Calculated properties

r2SCAN+rVV10 gives WLa2SrO7 (space group P21/c) a bulk modulus B_0 of 113 GPa.
r2SCAN gives AlGeO3 (space group P-31m) a bulk modulus B_0 of 146 GPa.
r2SCAN+rVV10 predicts that Cu2GeTe2S (space group Cc) has a bulk modulus B_0 of 65 GPa.
r2SCAN predicts that MoAlO4 (space group Cmmm) has a bulk modulus B_0 of 245 GPa.
r2SCAN predicts that Tm3NdS6 (space group P21/m) has a bulk modulus B_0 of 87 GPa.
r2SCAN predicts that Y3CBi (space group Cmmm) has a bulk modulus B_0 of 71 GPa.
r2SCAN predicts that olivine-type lithium magnesium orthophosphate has a bulk modulus B_0 of 97 GPa.
r2SCAN+U+rVV10 predicts that CrOF (space group Pmmn) has a bulk modulus B_0 of 84 GPa.
r2SCAN+rVV10 predicts that Sn4PdCd3Cu8Te8Se8 (space group Imm2) has a bulk modulus B_0 of 59 GPa.
r2SCAN+rVV10 predicts that AgMgInTe3 (space group C2221) has a bulk modulus B_0 of 42 GPa.
r2SCAN+rVV10 predicts that Ca3N2 (space group Ia-3) has a bulk modulus B_0 of 74 GPa.
r2SCAN predicts that AgLa2Si3 (space group Fmmm) has a bulk modulus B_0 of 89 GPa.
r2SCAN gives Cd4PdSr (space group Pmma) a bulk modulus B_0 of 52 GPa.
r2SCAN predicts that Al15CoMg8O32 (space group R-3m) has a bulk modulus B_0 of 201 GPa.
PBEsol predicts that BEL (La2Be2O5) (space group C2/c) has a bulk modulus B_0 of 152 GPa.
r2SCAN predicts that Ni2CaSi (space group P63/mmc) has a bulk modulus B_0 of 89 GPa.
r2SCAN gives Ba5Ge2N6 (space group P212121) a bulk modulus B_0 of 63 GPa.
r2SCAN gives ZnPt7Ge2 (space group I4/mmm) a bulk modulus B_0 of 210 GPa.
r2SCAN+rVV10 gives Bi3SbSe6 (space group Cm) a bulk modulus B_0 of 33 GPa.
r2SCAN predicts that Ta13Sn3 (space group Amm2) has a bulk modulus B_0 of 187 GPa.
r2SCAN gives ZnZrF6 (space group R-3) a bulk modulus B_0 of 12 GPa.
r2SCAN predicts that Pb3CrO6 (space group Cmc21) has a bulk modulus B_0 of 46 GPa.
r2SCAN predicts that Cd9Ag2Ca (space group I41/amd) has a bulk modulus B_0 of 62 GPa.
r2SCAN+rVV10 gives TaTiC2 (space group R-3m) a bulk modulus B_0 of 303 GPa.
r2SCAN gives Pd5Si (space group C2/m) a bulk modulus B_0 of 176 GPa.
r2SCAN+rVV10 gives LiRhGa2 (space group Fm-3m) a bulk modulus B_0 of 131 GPa.
r2SCAN+rVV10 predicts that SbPS4 (space group P-1) has a bulk modulus B_0 of 16 GPa.
r2SCAN gives Co3Fe2Si (space group P-3m1) a bulk modulus B_0 of 212 GPa.
r2SCAN+rVV10 predicts that AlTi2Si3 (space group Amm2) has a bulk modulus B_0 of 135 GPa.
r2SCAN+U gives VNi8Zn7O16 (space group R-3m) a bulk modulus B_0 of 202 GPa.
r2SCAN predicts that AlMn5Ti6 (space group Immm) has a bulk modulus B_0 of 58 GPa.
r2SCAN predicts that YTaAs2O12S (space group Cc) has a bulk modulus B_0 of 52 GPa.